Simulation summary

cyclo[CCHCHCHCH] adsorbed on Rh(111) precovered with 4.0 CO per nm², 1.01 nm² surface supercell by rev-vdW-DF2 → total net Bader charge summed over the adsorbate atoms -0.13 e, adsorbate-induced work function change -0.75 eV, upper end of the adsorbate's harmonic vibrational spectrum 3119 cm-1
Ta(NH$_3$)Cl adsorbed on (10$\bar{1}$1)-oriented ε-TaN terminated by nitrogen atoms by rev-vdW-DF2 (remark: some starts fell apart, so it may be short-lived) → total net Bader charge summed over the adsorbate atoms 0.86 e, work function change upon adsorption at one adsorbate per 1.12 nm² -0.57 eV, upper end of the adsorbate's harmonic vibrational spectrum 3431 cm-1
SiH4 adsorbed on α-cristobalite SiO2(101) with 4.9 F per nm², coverage 0.61 per nm², intact by r2SCAN+rVV10 → q$_{ads}$ (Bader, net) 0.02 e, adsorption-induced vacuum level shift -0.05 eV
HCl adsorbed on zinc-blende ZnS(110), with one H2S for each top Zn, a third of them split into SH and H, coverage 0.82 × 10¹⁴ cm⁻², molecular state by r2SCAN+rVV10 (remark: the surface is metastable, as it has a lower form; at best metastable, as a reacted form is lower in r2SCAN+rVV10) → q$_{ads}$ (Bader, net) -0.11 e, adsorption-induced vacuum level shift 0.21 eV
CCHCHCCCH$_2$CH$_2$CO_ads on iridium (211) by rev-vdW-DF2 → total net Bader charge summed over the adsorbate atoms -0.88 e, work function change upon adsorption at one adsorbate per 1.09 nm² -1.01 eV, upper end of the adsorbate's harmonic vibrational spectrum 3028 cm-1
BBB adsorbed on Si-terminated NiSi2(111) by rev-vdW-DF2 (remark: the surface itself rearranges) → total net Bader charge summed over the adsorbate atoms -1.84 e, work function change upon adsorption at one adsorbate per 1.15 nm² 0.21 eV, upper end of the adsorbate's harmonic vibrational spectrum 958 cm-1
CH$_3$C(C)CH$_2$_ads on ruthenium (10$\bar{1}$1) by rev-vdW-DF2 → total net Bader charge summed over the adsorbate atoms -0.72 e, work function change upon adsorption at one adsorbate per 0.93 nm² -0.73 eV, upper end of the adsorbate's harmonic vibrational spectrum 3007 cm-1
CH$_2$CH(C)O_ads on molybdenum (111) by rev-vdW-DF2 → total net Bader charge summed over the adsorbate atoms -2.03 e, work function change upon adsorption at one adsorbate per 1.2 nm² -0.19 eV, upper end of the adsorbate's harmonic vibrational spectrum 2871 cm-1
RuCp2 adsorbed on fluorinated monoclinic HfO2(-111), with 18.3 F per nm², coverage 0.76 × 10¹⁴ cm⁻², molecular state by r2SCAN+rVV10 (remark: the surface is metastable, as it has a lower form) → q$_{ads}$ (Bader, net) 0.06 e, adsorption-induced vacuum level shift -0.33 eV
aniline adsorbed on GaN(0001), with OH on three in four of the top Ga atoms and H2O on the rest, coverage 0.95 × 10¹⁴ cm⁻², molecular state by r2SCAN+rVV10 (remark: the slab has an unscreened polarization field; the surface is metastable, as it has a lower form; at best metastable, as a reacted form is lower in r2SCAN+rVV10) → q$_{ads}$ (Bader, net) 0.06 e, adsorption-induced vacuum level shift -0.31 eV
SiH3SiH adsorbed on Si-terminated Mo3Si(110) by rev-vdW-DF2 (remark: an adsorbate has partly split) → total net Bader charge summed over the adsorbate atoms -0.29 e, work function change upon adsorption at one adsorbate per 1.35 nm² -0.04 eV, upper end of the adsorbate's harmonic vibrational spectrum 2105 cm-1
TiHNCl adsorbed on the N/Ti termination of TiN(100) by rev-vdW-DF2 → total net Bader charge summed over the adsorbate atoms -0.76 e, work function change upon adsorption at one adsorbate per 1.07 nm² 0.77 eV, upper end of the adsorbate's harmonic vibrational spectrum 1311 cm-1
Sb(OEt)3 adsorbed on hydroxylated α-Al2O3(0001), with 15.3 bridging OH per nm², coverage 0.73 × 10¹⁴ cm⁻², molecular state by r2SCAN+rVV10 → q$_{ads}$ (Bader, net) 0.01 e, adsorption-induced vacuum level shift 0.18 eV
W(CO)$_6$ adsorption on chlorinated rutile-phase TiO$_2$(110) (2.6 Cl_t and 2.6 Cl_br per nm²), coverage 0.87 × 10¹⁴ cm⁻², molecular state by r2SCAN+rVV10 → q$_{ads}$ (Bader, net) 0.02 e, adsorption-induced vacuum level shift -0.53 eV
H$_2$O(ads) on clean Pt(111), coverage 0.94 × 10¹⁴ cm⁻², molecular state by r2SCAN+rVV10 → q$_{ads}$ (Bader, net) 0.10 e, work function shift upon adsorption -0.53 eV
HfBr$_4$/m-WO$_3$(001) (clean surface), coverage 0.92 × 10¹⁴ cm⁻², molecular state by r2SCAN+rVV10 → q$_{ads}$ (Bader, net) 0.14 e, adsorption-induced vacuum level shift 0.33 eV